Li2Co3O5 (space group P-1)
functional: r²SCAN+U
ρ: 5.42 g/cm^3
formation energy ΔEcp relative to the most competing phases: 78 meV/atom

tetragonal WCu2O6 (space group P42/mnm)
functional: r²SCAN
ρ: 7.36 g/cm^3
formation energy ΔEcp relative to the most competing phases: 109 meV/atom
cohesive energy Ec: 4.91 eV per atom